With GGA-PBEsol, we obtain for the band of the Hf-O stretch of O bonded to Hf and Si (mixed with the antisymmetric Hf-O stretch of O bonded to three Hf and Si; Si-O stretch of O bonded to three Hf and Si; one mode per cell) at the reacting site after the step O-H* + Si(nPr)Cl3 → O-Si(nPr)Cl2* + HCl on hydroxylated monoclinic HfO2(-111), with 2.3 terminal OH and 2.3 bridging OH per nm² (1.3 nm² cell) (remark: such values missed their lab check in r2SCAN+rVV10; the product may have lower forms) a harmonic frequency of 595 cm⁻¹.
Calculations on the reactant complex of the gas-phase protolysis TaH3Cp2 + HCOOH → TaH3(HCOO)Cp + CpH (2S+1 = 1) with ωB97X-D3(BJ) yield an entropy change from the isolated reactants at 298 K and 1 bar of -153.5 J/(mol K) and a total Hirshfeld charge of the reactant 1 fragment of 0.07 e.
With r2SCAN meta-GGA, we obtain for an H atom (neighbours Ga at 1.58 Å (which has 3 O), Zn at 1.67 Å (3 O); nearest O at 2.27 and 2.65 Å) at an O vacancy holding one H (charge -1; as H on metal; the missing O was bonded to 1 In, 2 Ga and 1 Zn; nearest metals Ga at 1.7 Å, Zn at 2.1 Å, In at 2.3 Å, Ga at 2.6 Å and Ga at 3.4 Å) in non-crystalline In–Ga–Zn oxide with [In]:[Ga]:[Zn] = 1:4:1 (remark: such values missed their lab check, which had only other elements; a learned potential made the glass; metals trap two of the electrons, and in HSE06 such forms are almost never as stable as charge +1; includes a lasting rearrangement of the glass) a ²H NMR quadrupolar coupling parameter C_Q of 0.106 MHz and a quadrupolar asymmetry parameter η_Q of 0.14.
With r2SCAN meta-GGA, we obtain for the Zr_Al–Ga_Al complex in α-aluminum(III) oxide (space group #167) (most stable configuration of each charge state) (remark: not checked against measurements) a transition level (+/−) above E_v of 5.27 eV, a pressure coefficient of the (+1/-1) charge transition level with respect to the valence band edge of 26 meV/GPa and a pressure coefficient of the energy separation from the (+1/-1) level up to the CBM of 23 meV/GPa.
Calculations on the Sn_Ga–Mn_Ga complex in GaN (gallium mononitride) (charge 0, spin 5/2, about C1 symmetry, nucleus: Sn with 4 N at 2.00 to 2.05 Å, part of the defect, 3.24 Å from the atom with the most spin) with HSE06 hybrid DFT (remark: the isotropic part lacks core polarization) yield a smallest-magnitude ¹¹⁹Sn A-tensor principal component of -24.2 MHz, a ¹¹⁹Sn HFC tensor principal value (second largest in magnitude) of -25.8 MHz and a tin-119 hyperfine tensor eigenvalue with the largest absolute value of -28.1 MHz.
Calculations on the gas-phase ion-pair formation e⁻ + FeCpMe(CO)2 → FeMe(CO)2⁺ + Cp⁻ + e⁻ with r2SCAN-D4//ωB97X-D3(BJ) (remark: not checked against measurements; a ground state's spin is unsure) yield a reaction threshold energy from thermochemistry at 0 K of 9.90 eV.
With r2SCAN molecular dynamics, we obtain for the recoil ejection of Al(NH2) from the surface of AlN(0001), with NH2 on three in four of the top Al atoms and NH3 on the rest (kick along the outward normal to the group Al(NH2) as a whole, which has 3 Al-N bonds to the surface and whose Al lies 2.42 Å below the highest atom, 1.00 nm² cell at 0 K, one trajectory after a recoil of 13.92 eV) (remark: may be off, as the trajectory didn't conserve energy well) a potential energy change at 372.81 fs of 11.17 eV and a potential energy change at 416.59 fs of 11.54 eV.
With PBE0-D3(BJ)//ωB97X-D3(BJ), we obtain for the gas-phase dissociative electron attachment e⁻ + WCl5(OSiMe3) → WCl4(OSiMe3) + Cl⁻ (remark: not checked against measurements) a reaction threshold energy from thermochemistry at 0 K of -1.25 eV.
Calculations on (Na, In)-codoped ZnO in the rocksalt structure (25% and 25% of cation sites, respectively) (σ = 0, single SQS configuration, Zn₂₄Na₁₂In₁₂O₄₈) with r2SCAN+rVV10 (remark: not checked against measurements) yield an a-axis lattice parameter of 4.428 Å.
With HSE06 on r2SCAN geometries, we obtain for an O atom (bonded to 1 In and 2 Ga at 1.83 to 2.09 Å) in amorphous In-Ga-Zn oxide (In:Ga:Zn = 2:1:2) (defect-free, quenched sample 5) (remark: such values missed their lab check; a learned potential made the glass) a ¹⁷O QCC (C_Q) of 5.58 MHz.
With r2SCAN+rVV10 on r2SCAN geometries, we obtain for interstitial Au in amorphous HfO₂ (charge state +3, E_F at midgap, averaged over the lowest-energy site of each cell) (remark: not checked against measurements; a learned potential made the glass; the glass settled further in some cells) a dissolution energy relative to bulk Au of 5.10 eV and a solution energy relative to a free Au atom of 1.28 eV.
With harmonic transition-state theory on r2SCAN+rVV10//rev-vdW-DF2, we obtain for the reaction SiH3Cl* → SiH3* + Cl* on Si-terminated NiSi2(111) precovered with 15.6 Ni per nm² (1.15 nm² cell) (remark: the same calculation in rev-vdW-DF2 missed its lab check on clean surfaces' barriers) a decadic logarithm of the forward rate coefficient in s⁻¹ at 200 °C of 9.5, a decadic logarithm of the forward rate coefficient in s⁻¹ at 300 °C of 10.1, a decadic logarithm of the forward rate coefficient in s⁻¹ at 400 °C of 10.5, a log10 k_b (s⁻¹ per site, unit coverages) at 300 °C of 8.0 and a log10 of the reactive sticking probability at 300 °C of 0.0.
With r2SCAN meta-GGA, we obtain for an O atom (bonded to 1 In and 2 Ga; 2.72 Å from the defect) at an O vacancy with one H 2.0 Å away (charge -1; as H on metal; the missing O was bonded to 1 In and 2 Ga; the metals nearest to the vacant site are In at 1.5 Å, Ga at 2.0 Å, Ga at 2.6 Å, Zn at 3.3 Å and Ga at 3.4 Å) in non-crystalline In–Ga–Zn oxide with [In]:[Ga]:[Zn] = 2:3:1 (remark: not checked against measurements; a learned potential made the glass; it may ionize in a larger cell; metals trap two of the electrons, and in HSE06 such forms are almost never as stable as charge +1; without the cell's charged background, about 0.2 eV higher per unit of positive charge; with the core hole its sign may differ) an initial-state oxygen 1s core-electron binding energy minus its mean value in the film without defects of 0.14 eV and an O 1s BE shift (initial state only, same atom, defective minus pristine) of 0.00 eV.
With r2SCAN ΔSCF on r2SCAN+rVV10 geometries, we obtain for a surface W atom (bonded to 10 W, and to C of the adsorbate; level with the adsorbate-free surface's top heavy atom; one of 2 alike) beside the adsorbed product of the step CoCp2 → Co(C5H5)* + C5H5* on clean W(110) surface (coverage = 0.88/nm2) (remark: its lab check passed, but had no case like this; the product may have lower forms) a binding energy of the W 4f7/2 photoemission line (zero at the Fermi level, calibrated using one measured line) of 31.08 eV, a W 4f7/2 CLS relative to the substrate component of -0.31 eV, an initial-state component of the W 4f7/2 binding energy shift with respect to the substrate line of -0.17 eV and a W 4f7/2 final-state shift vs. the substrate line of -0.14 eV.
With DD-PBE0 on HSE06 geometries, we obtain for the Hᵢ–Y_Ge complex in quartz-type germanium(IV) oxide (charge +1, spin 1/2, about C1 symmetry, nucleus: Ge with 4 O at 1.72 to 1.79 Å, 1.79 Å from the atom with the most spin) (remark: a lower, rearranged state exists) a ⁷³Ge quadrupolar coupling constant of 17.2 MHz and an integrated spin magnetization in the atom's Voronoi volume of -0.007 electrons.
Calculations on the Pt(111)/w-AlN(0001)/Pt(111) capacitor in short circuit (8 cation planes thick, fcc Pt strained to fit the film, abrupt single-domain model, with 2/3 N added for each outermost cation at its top interface, polarized away from the top interface, at the interface that the polarization points toward) with r2SCAN+rVV10 (remark: not checked against measurements; an electrode reconstructed) yield a film–electrode spacing, measured from the outermost cations to the first electrode plane of 2.37 Å, a vertical buckling in the electrode's terminating layer at the interface of 0.12 Å, a Bader charge per unit area of the electrode half nearer the interface of -6.85 e/nm², a mean N Bader charge (outermost N sites of the film) of -2.35 e and a largest outward offset of the film's N from its terminal cation layer of -0.62 Å.
Calculations on an O atom (bonded to 4 Zn at 1.89 to 2.05 Å) in amorphous InZnO_x (In/Zn = 1/5) (sample 5, generated by quenching, no defect introduced) with HSE06 on r2SCAN geometries (remark: such values missed their lab check; a learned potential made the glass) yield a ¹⁷O QCC (C_Q) of -1.93 MHz.
With PBEsol ΔSCF on r2SCAN+rVV10 geometries, we obtain for a Ru atom (bonded to 3 Ti of the surface) of reacted RuO4 (split into Ru (on Ti) and 4 × O (on Ti)) on bare TiN(111), ending in Ti (coverage = 1.08/nm2) (remark: its lab check passed, but had no case like this; its calibration, in a metal, may not carry over; other products may be lower; less sure for a transition metal in a compound) a binding energy of the Ru 3d5/2 photoemission line (zero at the Fermi level, calibrated using one measured line) of 278.81 eV.
Calculations on the band of the symmetric C-H stretch of CH3 bonded to N (4 modes per cell) at the reacting site after the step O-SiMe3* + SiH(NMe2)3 → O-SiH(NMe2)2* + SiMe3(NMe2) (earlier: SiMe3(NMe2) binds at O-H and loses NMe2 as HNMe2) on α-cristobalite SiO₂(101) slab bearing 4.9 single silanols (≡Si-OH) per square nanometer of surface (1.6 nm² per periodic cell) with GGA-PBEsol (remark: not checked against measurements; the product may have lower forms; rough, from few k-points) yield a sum of the two in-plane components of the infrared intensity per cell of 130 km/mol.
Calculations on the V_P–Cd_Ga complex in GaP (gallium monophosphide) (charge +1, spin 1/2, about Cs symmetry, nucleus: P with 4 Ga at 2.36 to 2.37 Å, 5.8 Å from the atom with the most spin, mean of 2 alike) with HSE06 hybrid DFT (remark: this charge is never the stable one) yield an integrated spin magnetization in the atom's Voronoi volume of 0.005 electrons, a s contribution to the site's PAW-sphere spin magnetisation of 0.001 electrons and a p-projected spin magnetization within the atom's PAW sphere of 0.002 electrons.
With r2SCAN meta-GGA, we obtain for a Zn atom (bonded to 4 O; to 5 O without the defect; 2.11 Å from the defect) at an O vacancy (charge +2; the missing O was bonded to 2 Ga and 1 Zn; nearest metals Ga at 2.1 Å, Zn at 2.1 Å, Ga at 2.5 Å, Zn at 2.8 Å and Ga at 3.1 Å) in amorphous Ga-Zn oxide (Ga:Zn = 2:1) (remark: not checked against measurements; a learned potential made the glass; includes a lasting rearrangement of the glass; without the cell's charged background, about 0.2 eV higher per unit of positive charge; with the core hole its sign may differ) an initial-state zinc 1s core-electron binding energy minus its mean value in the film without defects of 0.45 eV and a Zn 1s BE shift (initial state only, same atom, defective minus pristine) of 0.26 eV.
Calculations on an O atom (in C8H21HfO4; bonded to C and Hf; O-C 1.40 Å, O-Hf 1.91 Å) of reacted Hf(OEt)4 (turned into C8H21HfO4 (with H from the slab, on Ru)) on Ru(0001)-(1×1)-H with H in all fcc hollows (coverage = 0.63/nm2) with RPBE ΔSCF on r2SCAN+rVV10 geometries (remark: not checked against measurements; other products may be lower) yield a core-level O 1s binding-energy shift (relative to O bonded to C and Hf in gaseous Hf(OEt)4, a mean over 4 such atoms, after adding the adsorbate-free surface's work function) of -0.88 eV.
Calculations on the ligand-exchange pathway from MoO₂I₂ + BCl₃ to MoO₂ClI + BCl₂I in the gas phase with transition-state theory with Eckart tunneling on CCSD(T)//ωB97X-D3(BJ) (remark: not checked against measurements; a lower saddle may exist; its basis overbinds saddles with such heavy atoms, so the barrier is probably too low) yield a log₁₀ of the rate coefficient in cm³ molecule⁻¹ s⁻¹ at 100 °C in the high-pressure limit of -23.3, a log₁₀ of the rate coefficient in cm³ molecule⁻¹ s⁻¹ at 200 °C in the high-pressure limit of -21.5, a log₁₀ of the rate coefficient in cm³ molecule⁻¹ s⁻¹ at 300 °C in the high-pressure limit of -20.3 and a log₁₀ of the rate coefficient in cm³ molecule⁻¹ s⁻¹ at 400 °C in the high-pressure limit of -19.4.
With DD-r2SCAN, we obtain for the Sn_In–Li_Zn complex in monoclinic InGaZnO₄ (indium gallium zinc oxide) (space group #10) (cation-ordered structure, In site coordinated by 6 O, average distance 2.19 Å, total magnetic moment 1 μB for q = +1 and 0 μB for q = 0, metastable configuration for q = +1) (remark: the pair isn't bound at some charges; from an extrapolated curve; such barriers missed their lab check, and real ones can be far lower) a non-radiative electron-capture barrier by Marcus theory, starting from charge state +1 of 0.88 eV, a ΔE_b for hole capture, q = 0 (classical, from potential energy curves along the configuration coordinate) of 0.01 eV and a Marcus hole-capture barrier, q = 0 of 0.02 eV.